| Crystal | Space group | System | Method | Remark | Fermi contact hyperfine parameter a of ¹¹⁵In [MHz] | Axial component of the ¹¹⁵In hyperfine tensor, (A∥ − a_iso)/2 [MHz] |
|---|---|---|---|---|---|---|
| InGaZnO4 | P2/m | F on O's site next to N on O's site, Ga and Zn ordered in rows, charge +1, spin 1/2, on the O site with 2 Ga and 2 Zn at a mean 2.03 Å and the O site with 3 In and 1 Zn at a mean 2.12 Å, about Cs symmetry, nucleus: In with 5 O at 2.10 to 2.20 Å and 1 F at 2.30 Å, 3.3 Å from the atom with the most spin | DD-PBE0 on HSE06 geometries | the isotropic part lacks core polarization | -26.4 | 0.37 |
| bixbyite In2O3 | Ia-3 | Cu on In's site, charge -1, spin 1/2, on the In site with 6 O at a mean 2.19 Å, about C2 symmetry, nucleus: In with 6 O at 2.13 to 2.27 Å, 3.41 Å from the atom with the most spin, mean of 2 alike | HSE06 | the isotropic part lacks core polarization | -10.3 | 0.26 |